Simulation summary

amorphous InGaZnO4 with a low mass density of 5.53 g cm⁻³, Zn atom (bonded to 3 O; to 4 O without the defect; 3.23 Å from the defect) at an O vacancy holding one H (charge +1; as H on metal; the missing O was bonded to 2 In and 1 Ga; nearest metals In at 2.0 Å, In at 2.2 Å, Ga at 2.9 Å, Ga at 3.1 Å and Zn at 3.2 Å)
functional: HSE06 on r2SCAN geometries
remark: such values missed their lab check; a learned potential made the glass
quadrupole coupling C_Q of ⁶⁷Zn: 50.0 MHz

amorphous In-Ga-Zn oxide (In:Ga:Zn = 1:3:6), Zn atom (bonded to 5 O; 3.63 Å from the defect) at interstitial H (charge +1; as a hydroxyl; nearest metals Zn at 2.4 Å, Zn at 2.5 Å, Zn at 2.7 Å, Ga at 2.9 Å and In at 2.9 Å)
functional: HSE06 on r2SCAN geometries
remark: such values missed their lab check; a learned potential made the glass
quadrupole coupling C_Q of ⁶⁷Zn: -16.0 MHz